| formula | system | method | remark | ΔE<sub>seg</sub>,FS from substitutional bulk Cu, minimum-energy site on either fracture surface, negative if bound [eV] |
|---|---|---|---|---|
| fcc Cu Σ9 (114)[1-10] symmetrical tilt grain boundary with Ti impurity | solute concentration at the boundary of 1 atom/1.08 nm² | r²SCAN | not checked against measurements | -0.17 |